Computed values

Si adatom on the terminating Si layer of C11b-phase WSi2(112), lowest-energy surface reconstruction found within the (1×1) cell | r²SCAN + transition-state theory with r²SCAN vibrations (remark: this method missed its lab check on pure metals' adatoms; this form of the face wouldn't be stable in equilibrium) | log10 of the defect diffusivity along [11-1] in cm²/s at 300 °C: -9.5